DFT results

Ir (space group Fm-3m), I migration by the interstitial mechanism, on the way I takes a site of Ir and pushes that atom out, at the highest saddle for diffusion in three dimensions, I next to 4 Ir, host Ir displaced off the lattice sites by r²SCAN → ħω of I (softer of two modes perpendicular to the path, fixed host) 36 meV, vibrational quantum of I for the higher of two modes orthogonal to the reaction coordinate (rigid host) 37 meV
tetragonal Al2Cu (space group No. 140), iodine diffusing interstitially, on the way I takes a site of Al and pushes that atom out, at the highest saddle for diffusion along [001], I next to 7 Al and 4 Cu, host Al displaced off the lattice sites by r²SCAN → I LVM energy (lowest of 3 modes, fixed host) 13 meV, I LVM energy (middle of 3 modes, fixed host) 16 meV, highest vibrational mode energy ħω of I (host atoms fixed) 16 meV
cubic Al3Sc (space group No. 221), I_{i}, most stable site, I takes a site of Al and pushes that atom out, I next to 10 Al and 4 Sc, host Al displaced off the lattice sites by r²SCAN → I LVM energy (lowest of 3 modes, fixed host) 13 meV, I LVM energy (middle of 3 modes, fixed host) 14 meV, highest vibrational mode energy ħω of I (host atoms fixed) 14 meV